{"compound": "Zr5C3Si2", "space_group": "C2/m", "system": "pressurized to 3 GPa", "method": "DFT-LDA", "volume [Å³ per atom]": 14.7}
{"compound": "Ge3Sn3N8", "space_group": "Imm2", "method": "PET-MAD-S 1.6 (machine-learned potential)", "elastic Debye temperature [K]": 605.4}
{"compound": "6H-SiC", "system": "starting from P63mc structure 2", "measured": "band gap 3.03 eV (6H, 0 K, indirect)", "method": "TPSS", "calculated band gap [eV]": 1.99}
{"compound": "SnZn2SiO6", "space_group": "R3", "system": "(0001)-plane biaxial strain: +3%, cell clamped out of plane", "method": "GGA-PBE", "hole mass (harmonic mean over directions) [m_e]": 3.335, "energy relative to the unstrained cell [meV/atom]": 21.57, "mean in-plane stress, positive in tension [GPa]": 10.56}